At the DFT-PBEsol level, Fe4Co3Mn [Pmmm] (remark: doubtful) shows a heat of formation of 0.01 eV/atom. At the DFT-r2SCAN level, SnSi6C3Ge4 [R3m] shows a heat of formation of 0.33 eV/atom. According to MACE-MPA-0 (machine-learned potential), TaTi2O6 [P-31c] has a heat of formation of -3.03 eV/atom. According to DFT-r2SCAN, Sr4Bi2Se [I4/mmm] has a heat of formation of -1.33 eV/atom. According to PET-MAD-S 1.6 (machine-learned potential), Ba6ZnAu [I4/mmm] has a heat of formation of -0.25 eV/atom. According to PET-OMAD-S (machine-learned potential), Sc3RuIr2Ga3 [P-62m] has a heat of formation of -0.79 eV/atom. At the DFT-r2SCAN level, Mg2Y3Tl [P-3m1] shows a heat of formation of -0.29 eV/atom. According to r²SCAN+rVV10, CaLaNi2Si4 [Amm2] has a heat of formation of -0.73 eV/atom. At the r²SCAN-L level, Ga2Ge2Te7 [C2/m] (remark: doubtful: it includes the strain energy of another functional's geometry) shows a heat of formation of 0.05 eV/atom. According to rev-vdW-DF2, As2SO2 [P1] (P1 order with 56% unlike pairs) has a heat of formation of -0.88 eV/atom. At the DFT-PBEsol level, ordered Zr0.375Ti0.625Si [Pm] shows a heat of formation of -0.89 eV/atom. At the PET-OMat-S (machine-learned potential) level, TaFeNi2 [P4/mmm] shows a heat of formation of -0.25 eV/atom. According to DFT (LDA), NiSbSn [R-3m] has a heat of formation of -0.15 eV/atom. At the PET-MAD-S 1.6 (machine-learned potential) level, TaWN2 [P-3m1] shows a heat of formation of -0.67 eV/atom. According to optB88-vdW, MnPt2Sb [I4/mmm] has a heat of formation of -0.14 eV/atom. At the DFT-r2SCAN level, CuB2SiO6 [R-3] shows a heat of formation of -2.25 eV/atom.